{"compound": "Fe2Pd6Cu", "space_group": "Fmmm", "system": "(100) slab, 5.8 Å thick", "method": "r²SCAN", "work function φ [eV]": 4.73}
{"compound": "La3Co2Ga3", "space_group": "C2/m", "system": "(010) slab, 8.7 Å thick", "method": "GGA-PBEsol", "work function φ [eV]": 3.40}
{"compound": "tungsten monoboride", "system": "film, in (100) orientation,, thickness ~10 Å, Mo replacing the outermost W atoms", "method": "GGA-PBEsol", "work function φ [eV]": 4.51}
{"compound": "WIr2Al8", "space_group": "Immm", "system": "(001) slab, 5.5 Å thick", "method": "HSEsol+SOC", "work function φ [eV]": 4.59}
{"compound": "La3Rh4Ga2", "space_group": "C2/m", "system": "(010) surface, 6.3 Å film", "method": "GGA-PBEsol", "work function φ [eV]": 3.30}
{"compound": "ErTiGe", "system": "(001) film, about 8 Å thick, with Y for the outermost Er", "method": "GGA-PBEsol", "work function φ [eV]": 2.83}
{"compound": "Ba3Al4", "space_group": "Immm", "system": "(010) slab, 12.7 Å thick", "method": "DFT-LDA", "work function φ [eV]": 1.58}
{"compound": "Nb2CoAl3", "system": "film, in (10-10) orientation,, ~13 Å thick, indexed on the ordered crystal's axes", "method": "HSE", "work function φ [eV]": 3.95}
{"compound": "TiNb10", "space_group": "C2/m", "system": "(001) slab, 6.2 Å thick", "method": "HISS", "work function φ [eV]": 3.75}
{"compound": "Pt8In", "space_group": "I4/mmm", "system": "(001) slab, 7.9 Å thick", "method": "GGA-PBEsol", "work function φ [eV]": 5.48}
{"compound": "La3CoAl3Si2", "system": "film, in (10-10) orientation,, ~12 Å thick, indexed on the ordered crystal's axes", "method": "GGA-PBEsol", "work function φ [eV]": 2.79}
{"compound": "Ti2GaC", "space_group": "R3m", "system": "(11-20) surface, 6.1 Å film", "method": "optB88-vdW", "work function φ [eV]": 3.11}
{"compound": "V2ZnN", "space_group": "P63/mmc", "system": "(10-10) surface, 12.4 Å film", "method": "r²SCAN+rVV10", "work function φ [eV]": 4.19}
{"compound": "Rh2Pd7", "space_group": "P-31m", "system": "(10-10) slab, 4.1 Å thick", "method": "HSE", "work function φ [eV]": 4.41}
{"compound": "Pd6CuAl2", "space_group": "Fmmm", "system": "(100) slab, 6.0 Å thick", "method": "HSE", "work function φ [eV]": 4.65}
{"compound": "Ru4NiAl5", "space_group": "P4/mmm", "system": "(101) slab, 11.7 Å thick", "method": "BEEF-vdW", "work function φ [eV]": 4.08}
{"compound": "ScAgGe", "space_group": "P-6m2", "system": "(11-20) slab, 6.5 Å thick", "method": "r²SCAN+SOC", "work function φ [eV]": 4.24}
{"compound": "TiTaMo4", "space_group": "Cmmm", "system": "(100) surface, 6.7 Å film", "method": "HSE", "work function φ [eV]": 4.66}
{"compound": "Fe3CoNi", "system": "(11-20) film, about 7 Å thick, with Ru for the outermost Fe", "method": "WC", "remark": "doubtful", "work function φ [eV]": 4.30}
{"compound": "ordered ZrSe0.5Te1.5", "space_group": "Pm", "system": "ultrathin sheet, layer count 1", "method": "r²SCAN+D3(BJ)", "work function φ [eV]": 4.94}
{"compound": "Ru4Rh3", "space_group": "P63/m", "system": "(0001) slab, 6.4 Å thick", "method": "HSE", "work function φ [eV]": 5.12}
{"compound": "MnAsSe4", "space_group": "C2/m", "system": "ultrathin sheet, layer count 1", "method": "DFT-LDA", "work function φ [eV]": 5.70}
{"compound": "nickel", "space_group": "R-3m", "system": "(0001) slab, 12.0 Å thick", "method": "HISS", "remark": "doubtful: the cells may be in different spin or electronic states, so their differences needn't come from the stated change", "work function φ [eV]": 4.24, "experimental value": "Ni (Fm-3m): work function 5.35 eV"}
{"compound": "PdPtGe", "space_group": "P3m1", "system": "(11-20) slab, 8.1 Å thick", "method": "v2-sregTM", "work function φ [eV]": 4.83}